First-principles data

| crystal | space group | functional | calculated E_g [eV] | experiment |
|---|---|---|---|---|
| MoNbTe | P4/nmm | r²SCAN+rVV10 | 0.00 | - |
| ilmenite MgO3Sn | - | PBE0 | 5.32 | MgO3Sn (phase not stated): optical gap 3.38 eV (film, direct allowed, spray-deposited from 1:1 Mg:Sn solution, annealed at 500 C, Tauc plot) |
| BrCdI3 | Fddd | DFT (PBE) | 2.02 | - |
| LuSBr | Pmmn | HSE06 with spin-orbit coupling | 3.70 | - |